{"compound": "trigonal NaCu3Se2", "space_group": "No. 164", "method": "PET-OMAD-S (machine-learned potential)", "shear modulus (Hill average) [GPa]": 13.39, "Young's modulus (Hill average) [GPa]": 33.66, "elastic constant C11 [GPa]": 50.92, "elastic constant C12 [GPa]": 21.34, "elastic constant C13 [GPa]": 13.77, "elastic constant C33 [GPa]": 25.06}
{"compound": "trigonal HfRuBr6", "space_group": "No. 162", "method": "rVV10", "shear modulus (Hill average) [GPa]": 9.78, "Young's modulus (Hill average) [GPa]": 24.88, "elastic constant C11 [GPa]": 28.51, "elastic constant C12 [GPa]": 8.33, "elastic constant C13 [GPa]": 9.74, "elastic constant C33 [GPa]": 60.72}